Q: What does r2SCAN+rVV10 give for Mg_Al–V_N complex at the 180° (11$\bar{2}$0) domain wall in wurtzite AlN (armchair inversion domain boundary, charge state +2, defect pair at (0.333, 0.667, 0) and (-0.333, 0.333, 0) in the nonpolar parent cell, wall area 107 Å² per pair)?
A: The d$_{min}$(Mg) at the lowest-energy domain-wall site is 1.95 Å, the Q$_B$(Mg), lowest-energy site at the wall is 1.66 e, the d$_{min}$(Mg) in the preferred domain is 1.95 Å and the Mg Bader charge in the more stable domain is 1.66 e.